Calculated properties

[LAK with a full core hole on r2SCAN geometries] non-crystalline InGaZnO₄, O atom (neighbours Zn at 1.90 Å (which has 3 O), Zn at 1.96 Å (4 O), In at 2.15 Å (6 O), In at 2.35 Å (6 O)), melt-quench model no. 8, without defects, 1 eV smearing, energy calibration from the experimental ZnO peak position (remark: such values missed their lab check; a learned potential made the glass): onset of the O K-edge absorption (where the cross-section reaches 0.25 Mb) = 531.93 eV, centroid of the O K-edge absorption (over 528 to 548 eV) = 538.45 eV, peak energy of the O K-edge absorption (1st of 4 peaks) = 533.5 eV, peak energy of the O K-edge absorption (2nd of 4 peaks) = 536.9 eV, peak energy of the O K-edge absorption (3rd of 4 peaks) = 541.5 eV, peak energy of the O K-edge absorption (4th of 4 peaks) = 546.0 eV